Computed values

Crystal  System  Functional  Remark  Trap energy E_T − E_V for the 0/-1 transition, with E_V of 4H-SiC [eV]
C DB backed by three Si atoms near the interface of SiO2 with the polar faces of 4H-SiC, interface model 4  0.9 Å into the 4H-SiC from its (000-1) carbon-face interface with SiO2 (interface 2)  HISS  one site in one model; the same calculation in HSE06 failed its lab check  2.19